Simulation summary

BaGeF6 [Fm-3m]
functional: AM05
remark: doubtful: it includes the strain energy of another functional's geometry
formation energy per atom: -3.03 eV per atom

GaInZn2Ti2 [P-6m2]
functional: HSE06
N(E) within ~0.2 eV of E_F: 0.175 states/eV per atom

MnBaAs [P4/nmm]
functional: HSE06
remark: doubtful: it relaxed to a cell whose proportions differ from the given one's by over 8%
frequency of the lowest Γ-point optical mode (negative values denote imaginary frequencies): 55.97 cm-1

PdCu2Ti3 [P4/mmm], same cell size and shape as Ti3Ir2Pd
functional: HSE06
N(E) within ~0.2 eV of E_F: 0.955 states/eV per atom

KB3S5 [P1]
functional: MACE-MPA-0 (machine-learned potential)
frequency of the lowest Γ-point optical mode (negative values denote imaginary frequencies): 66.72 cm-1

NiPd4 [Immm]
functional: r2SCAN
net spin moment: 0.48 μB/atom

Al2CdTe4 [P-42m]
functional: r2SCAN
effective mass of electrons: 0.23 mₑ

Rh9WCr2 [P-3m1]
functional: PET-OMat-S (machine-learned potential)
shear modulus (VRH average): 148.7 GPa
VRH-averaged elastic modulus E: 363.6 GPa
C11: 442.4 GPa
C12: 121.9 GPa
C13: 92.72 GPa
C33: 466.7 GPa

Mo4TiNb3 [P4/mmm]
functional: PET-OMat-S (machine-learned potential)
remark: without LO-TO splitting
maximum zone-center phonon frequency (no LO-TO splitting): 265 cm-1

VAu3Se4 [P-43m], ε_biax = +1.5% in the (110) plane
functional: r2SCAN
frequency of the lowest Γ-point optical mode (negative values denote imaginary frequencies): 24.97 cm-1

Zn3AgRh2 [Cmmm]
functional: BEEF-vdW
N(E) within ~0.2 eV of E_F: 0.181 states/eV per atom

Pb3SnTe4 [R-3m]
functional: HSEsol
calculated bandgap: 0.89 eV